Calculated properties

At the LDA level, wz-Al₀.₆₇Sc₀.₃₃N with a cation-site Y concentration of 16.7% (stress-free, one quasi-random Al24Sc16Y8N48 cell, lowest unconstrained path found for polarization reversal in 48 formula units) (remark: not checked against measurements) shows a ferroelectric switching barrier of 38.5 meV per formula unit.
At the GGA-PBEsol level, Ga-doped polar orthorhombic Hf₀.₅Zr₀.₅O₂ (Pca2₁) with Ga on 6.25% of cation sites and charge-compensating vacancies on 1.56% of O sites ((001) film at -3% biaxial strain, one quasi-random Hf15Zr15Ga2O63 cell, uniform polarization reversal with the polar and spacer layers swapping roles) (remark: not checked against measurements) shows a ferroelectric switching barrier of 53.2 meV per formula unit, a relative energy of the reversed state (initial state = 0, dopants not redistributed) of 30.9 meV per formula unit and a ½ΔP on switching, c-axis component of 55.2 μC/cm².